DFT results

## AlMg7O7 [P4/mmm]
r2SCAN results
Wulff-averaged surface energy: 0.75 J/m^2
surface area fraction of the dominant form on the equilibrium crystal shape: 53 %
flatness of the equilibrium crystal habit: 2.4
elongation of the Wulff shape: 1
Wulff crystal sphericity: 0.76
formation energy of a 5 nm nanoparticle: -2.590 eV atom⁻¹

## Fe4Se9Sn [P-1]
r2SCAN+rVV10 results
Wulff-averaged surface energy: 0.51 J/m^2
surface area fraction of the dominant form on the equilibrium crystal shape: 67 %
flatness of the equilibrium crystal habit: 3.5
elongation of the Wulff shape: 1.18
Wulff crystal sphericity: 0.67
formation energy of a 5 nm nanoparticle: -0.231 eV atom⁻¹

## Se2Zn [P4_2/m]
r2SCAN+rVV10 results
remark: with most of the surface rearranged
Wulff-averaged surface energy: 0.41 J/m^2
flatness of the equilibrium crystal habit: 1
elongation of the Wulff shape: 1.24
Wulff crystal sphericity: 0.94
formation energy of a 5 nm nanoparticle: -0.307 eV atom⁻¹

## Dy2NH2 [P-3m1], face: (0 0 1)
r2SCAN+rVV10 results
Wulff-averaged surface energy: 1.13 J/m^2
surface area fraction of the dominant form on the equilibrium crystal shape: 71 %
flatness of the equilibrium crystal habit: 1.4
elongation of the Wulff shape: 1
Wulff crystal sphericity: 0.83
formation energy of a 5 nm nanoparticle: -1.194 eV atom⁻¹

## SnTe2 [I4/mcm]
r2SCAN+rVV10 results
Wulff-averaged surface energy: 0.29 J/m^2
surface area fraction of the dominant form on the equilibrium crystal shape: 48 %
flatness of the equilibrium crystal habit: 1.06
elongation of the Wulff shape: 1
Wulff crystal sphericity: 0.96
formation energy of a 5 nm nanoparticle: -0.035 eV atom⁻¹

## CsTa14W20Sb4 [P4/mmm]
r2SCAN results
Wulff-averaged surface energy: 0.62 J/m^2
surface area fraction of the dominant form on the equilibrium crystal shape: 82 %
flatness of the equilibrium crystal habit: 8.82
elongation of the Wulff shape: 1
Wulff crystal sphericity: 0.47

## CsLuHf2O6 [R-3]
r2SCAN results
Wulff-averaged surface energy: 0.49 J/m^2
surface area fraction of the dominant form on the equilibrium crystal shape: 56 %
flatness of the equilibrium crystal habit: 3.32
elongation of the Wulff shape: 1
Wulff crystal sphericity: 0.73
formation energy of a 5 nm nanoparticle: -3.324 eV atom⁻¹

## Te7Ti3 [Pmmn]
r2SCAN+D4 results
Wulff-averaged surface energy: 0.27 J/m^2
surface area fraction of the dominant form on the equilibrium crystal shape: 33 %
flatness of the equilibrium crystal habit: 1.42
elongation of the Wulff shape: 2.28
Wulff crystal sphericity: 0.81
formation energy of a 5 nm nanoparticle: -0.629 eV atom⁻¹

## F8Mo2Sn [P-1]
r2SCAN results
Wulff-averaged surface energy: 0.34 J/m^2
surface area fraction of the dominant form on the equilibrium crystal shape: 57 %
flatness of the equilibrium crystal habit: 2.59
elongation of the Wulff shape: 1.03
Wulff crystal sphericity: 0.76
formation energy of a 5 nm nanoparticle: -2.469 eV atom⁻¹

## GeO6Ta2 [C2/c]
r2SCAN+rVV10 results
Wulff-averaged surface energy: 0.70 J/m^2
surface area fraction of the dominant form on the equilibrium crystal shape: 50 %
flatness of the equilibrium crystal habit: 2.04
elongation of the Wulff shape: 1
Wulff crystal sphericity: 0.81
formation energy of a 5 nm nanoparticle: -2.632 eV atom⁻¹

## B5NaScZr2 [P-3m1], face: (1 1 4)
r2SCAN results
Wulff-averaged surface energy: 0.89 J/m^2
surface area fraction of the dominant form on the equilibrium crystal shape: 74 %
elongation of the Wulff shape: 1

## Nb22S6Se5 [C2/m]
r2SCAN+rVV10 results
Wulff-averaged surface energy: 0.77 J/m^2
surface area fraction of the dominant form on the equilibrium crystal shape: 65 %
flatness of the equilibrium crystal habit: 4.27
elongation of the Wulff shape: 1.01
Wulff crystal sphericity: 0.65
formation energy of a 5 nm nanoparticle: -0.535 eV atom⁻¹

## CsBi6Hf15N12 [P-31m]
PBEsol results
Wulff-averaged surface energy: 0.44 J/m^2
surface area fraction of the dominant form on the equilibrium crystal shape: 73 %
flatness of the equilibrium crystal habit: 5.33
elongation of the Wulff shape: 1
Wulff crystal sphericity: 0.58
formation energy of a 5 nm nanoparticle: -1.274 eV atom⁻¹

## Cu2Sb-type AlGeMn
r2SCAN results
Wulff-averaged surface energy: 1.25 J/m^2
surface area fraction of the dominant form on the equilibrium crystal shape: 53 %
flatness of the equilibrium crystal habit: 1
elongation of the Wulff shape: 1.09
Wulff crystal sphericity: 0.93
formation energy of a 5 nm nanoparticle: -0.047 eV atom⁻¹

## Cu2Ni3Pb [P4/nmm]
r2SCAN results
Wulff-averaged surface energy: 0.56 J/m^2
surface area fraction of the dominant form on the equilibrium crystal shape: 73 %
flatness of the equilibrium crystal habit: 5.5
elongation of the Wulff shape: 1
Wulff crystal sphericity: 0.60
formation energy of a 5 nm nanoparticle: 0.189 eV atom⁻¹

## C32Rb6Te9 [Pmm2]
r2SCAN+rVV10 results
Wulff-averaged surface energy: 0.32 J/m^2
surface area fraction of the dominant form on the equilibrium crystal shape: 82 %
flatness of the equilibrium crystal habit: 10.55
elongation of the Wulff shape: 1.02
Wulff crystal sphericity: 0.43

## CrGa3O6 [P2_1/m]
r2SCAN+U results
remark: with most of the surface rearranged
Wulff-averaged surface energy: 0.97 J/m^2
surface area fraction of the dominant form on the equilibrium crystal shape: 51 %
flatness of the equilibrium crystal habit: 1.81
elongation of the Wulff shape: 1.06
Wulff crystal sphericity: 0.78
formation energy of a 5 nm nanoparticle: -2.128 eV atom⁻¹

## MoO15TaTcW2 [P-1]
r2SCAN results
Wulff-averaged surface energy: 0.30 J/m^2
surface area fraction of the dominant form on the equilibrium crystal shape: 68 %
flatness of the equilibrium crystal habit: 3.69
elongation of the Wulff shape: 1.15
formation energy of a 5 nm nanoparticle: -2.124 eV atom⁻¹

## Ba4Bi6O19 [I23]
r2SCAN results
remark: with most of the surface rearranged
Wulff-averaged surface energy: 0.81 J/m^2
flatness of the equilibrium crystal habit: 1
elongation of the Wulff shape: 1
Wulff crystal sphericity: 0.95
formation energy of a 5 nm nanoparticle: -1.507 eV atom⁻¹

## CsSi21As3 [Pm]
r2SCAN results
Wulff-averaged surface energy: 0.49 J/m^2
surface area fraction of the dominant form on the equilibrium crystal shape: 69 %
flatness of the equilibrium crystal habit: 4.28
elongation of the Wulff shape: 1.01
formation energy of a 5 nm nanoparticle: 0.091 eV atom⁻¹

## O8Rb3W2 [P-1]
r2SCAN results
Wulff-averaged surface energy: 0.24 J/m^2
surface area fraction of the dominant form on the equilibrium crystal shape: 36 %
flatness of the equilibrium crystal habit: 1.48
elongation of the Wulff shape: 1.2
Wulff crystal sphericity: 0.81
formation energy of a 5 nm nanoparticle: -2.183 eV atom⁻¹

## NaC4Bi2Se [P2/m]
r2SCAN+rVV10 results
Wulff-averaged surface energy: 0.37 J/m^2
surface area fraction of the dominant form on the equilibrium crystal shape: 81 %
flatness of the equilibrium crystal habit: 7.73
elongation of the Wulff shape: 1.07
Wulff crystal sphericity: 0.49

## Hf3N4 [C2/m]
r2SCAN+rVV10 results
Wulff-averaged surface energy: 1.64 J/m^2
surface area fraction of the dominant form on the equilibrium crystal shape: 48 %
flatness of the equilibrium crystal habit: 1.12
elongation of the Wulff shape: 1.12
Wulff crystal sphericity: 0.85
formation energy of a 5 nm nanoparticle: -1.747 eV atom⁻¹

## IrO6Rb3Y [R-3c]
r2SCAN results
Wulff-averaged surface energy: 0.47 J/m^2
surface area fraction of the dominant form on the equilibrium crystal shape: 75 %
flatness of the equilibrium crystal habit: 1
elongation of the Wulff shape: 3.07
Wulff crystal sphericity: 0.81
formation energy of a 5 nm nanoparticle: -1.813 eV atom⁻¹

## TaS2 [Pmma]
r2SCAN+rVV10 results
Wulff-averaged surface energy: 0.37 J/m^2
flatness of the equilibrium crystal habit: 1.93
elongation of the Wulff shape: 1.95
formation energy of a 5 nm nanoparticle: -1.082 eV atom⁻¹

## N4Zr3 [Pnma]
r2SCAN results
Wulff-averaged surface energy: 1.76 J/m^2
surface area fraction of the dominant form on the equilibrium crystal shape: 26 %
flatness of the equilibrium crystal habit: 1.08
elongation of the Wulff shape: 1.02
Wulff crystal sphericity: 0.94
formation energy of a 5 nm nanoparticle: -1.631 eV atom⁻¹

## AsTe3Tl3 [P2_13]
r2SCAN+rVV10 results
Wulff-averaged surface energy: 0.32 J/m^2
flatness of the equilibrium crystal habit: 1
elongation of the Wulff shape: 1
Wulff crystal sphericity: 0.95
formation energy of a 5 nm nanoparticle: -0.150 eV atom⁻¹

## CsPd10Sn2Te4 [P4/mmm]
r2SCAN+rVV10 results
Wulff-averaged surface energy: 0.50 J/m^2
surface area fraction of the dominant form on the equilibrium crystal shape: 55 %
flatness of the equilibrium crystal habit: 3.05
elongation of the Wulff shape: 1
Wulff crystal sphericity: 0.77
formation energy of a 5 nm nanoparticle: -0.414 eV atom⁻¹

## Cs2Nb7O18 [P-3m1]
r2SCAN results
Wulff-averaged surface energy: 0.75 J/m^2
surface area fraction of the dominant form on the equilibrium crystal shape: 48 %
flatness of the equilibrium crystal habit: 1
elongation of the Wulff shape: 1.03
Wulff crystal sphericity: 0.93
formation energy of a 5 nm nanoparticle: -2.781 eV atom⁻¹

## NbO4Sc [P2/c]
r2SCAN results
Wulff-averaged surface energy: 0.84 J/m^2
surface area fraction of the dominant form on the equilibrium crystal shape: 64 %
flatness of the equilibrium crystal habit: 1.13
elongation of the Wulff shape: 1.41
Wulff crystal sphericity: 0.85
formation energy of a 5 nm nanoparticle: -3.257 eV atom⁻¹

## AcBO3 [Pnma]
r2SCAN results
Wulff-averaged surface energy: 0.88 J/m^2
surface area fraction of the dominant form on the equilibrium crystal shape: 30 %
flatness of the equilibrium crystal habit: 1.3
elongation of the Wulff shape: 1.01
Wulff crystal sphericity: 0.92
formation energy of a 5 nm nanoparticle: -3.269 eV atom⁻¹

## antiperovskite La3NSn
PBEsol results
Wulff-averaged surface energy: 0.98 J/m^2
surface area fraction of the dominant form on the equilibrium crystal shape: 42 %
flatness of the equilibrium crystal habit: 1
elongation of the Wulff shape: 1
Wulff crystal sphericity: 0.96
formation energy of a 5 nm nanoparticle: -0.865 eV atom⁻¹